According to r2SCAN+rVV10 with HSE06 band edges, Pmc21 AlInN2(110) [wurtzite (10-10)] on P42/mnm MgH2(101) has a valence band offset of the film with respect to the substrate of 0.317 eV and a conduction band offset of the film with respect to the substrate of -2.05 eV.
At the r2SCAN+rVV10 with HSE06 band edges level, monoclinic As2S3(010) on top of cubic PbSe(111) shows a valence band offset of the film with respect to the substrate of -2.16 eV and a conduction band offset of the film with respect to the substrate of 0.231 eV.
At the r2SCAN+rVV10 with HSE06 band edges level, rhombohedral ZnCO3(10-14) on top of rhombohedral CaMgC2O6(10-14) shows a valence band offset of the film with respect to the substrate of 0.723 eV and a conduction band offset of the film with respect to the substrate of -0.635 eV.
At the r2SCAN+rVV10 with HSE06 band edges level, monoclinic LuTaO4(010) on top of antifluorite Na2O(111) shows a valence band offset of the film with respect to the substrate of -4.28 eV and a conduction band offset of the film with respect to the substrate of -2.17 eV.
At the r2SCAN+rVV10 with HSE06 band edges level, tetragonal ZnSnP2(101) on top of hexagonal WSe2(0001) shows a valence band offset of the film with respect to the substrate of -0.264 eV and a conduction band offset of the film with respect to the substrate of 0.0371 eV.
At the r2SCAN+rVV10 with HSE06 band edges level, P63/mmc GaS(0001) on Fm-3m PbTe(100), fit 2 shows a valence band offset of the film with respect to the substrate of -1.34 eV and a conduction band offset of the film with respect to the substrate of 0.550 eV.
At the r2SCAN+rVV10 with HSE06 band edges level, I4mm Pb2ZrTiO6(100) [perovskite (110)] on Cmc21 ZrGeTe4(010) shows a valence band offset of the film with respect to the substrate of -2.18 eV.
According to r2SCAN+rVV10 with HSE06 band edges, R-3m Bi2Te3(0001) on R-3 ZnGeO3(0001) has a valence band offset of the film with respect to the substrate of 1.86 eV and a conduction band offset of the film with respect to the substrate of -2.34 eV.
At the r2SCAN+rVV10 with HSE06 band edges level, cubic LiBr(100) on top of tetragonal Ba3TiS5(001) shows a valence band offset of the film with respect to the substrate of -3.05 eV and a conduction band offset of the film with respect to the substrate of 0.882 eV.
At the r2SCAN+rVV10 with HSE06 band edges level, cubic AlAs(110) on top of cubic Si(110), lattice match 3 shows a valence band offset of the film with respect to the substrate of -0.492 eV and a conduction band offset of the film with respect to the substrate of 0.372 eV.
According to r2SCAN+rVV10 with HSE06 band edges, P-3m1 AgScSe2(0001) on Cmcm Ta3N5(001) has a valence band offset of the film with respect to the substrate of 0.729 eV and a conduction band offset of the film with respect to the substrate of -0.156 eV.
At the r2SCAN+rVV10 with HSE06 band edges level, rhombohedral RbTmS2(0001) on top of cubic BaSnO3(100), lattice match 2 (remark: 4f levels left out) shows a valence band offset of the film with respect to the substrate of 2.17 eV and a conduction band offset of the film with respect to the substrate of 2.76 eV.
At the r2SCAN+rVV10 with HSE06 band edges level, cubic InSb(100) on top of tetragonal BPO4(100) shows a valence band offset of the film with respect to the substrate of 7.83 eV and a conduction band offset of the film with respect to the substrate of -1.72 eV.
At the r2SCAN+rVV10 with HSE06 band edges level, rhombohedral SrZrN2(10-14) on top of cubic Y2Ti2O7(110) shows a valence band offset of the film with respect to the substrate of 2.94 eV and a conduction band offset of the film with respect to the substrate of -0.414 eV.
At the r2SCAN+rVV10 with HSE06 band edges level, cubic In2O3(110) on top of C-type Dy2O3(110) (remark: 4f levels left out) shows a valence band offset of the film with respect to the substrate of 0.216 eV and a conduction band offset of the film with respect to the substrate of -2.67 eV.
At the r2SCAN+rVV10 with HSE06 band edges level, cubic CdTe(100) on top of rhombohedral CuAlO2(01-12) shows a valence band offset of the film with respect to the substrate of 1.12 eV and a conduction band offset of the film with respect to the substrate of -1.09 eV.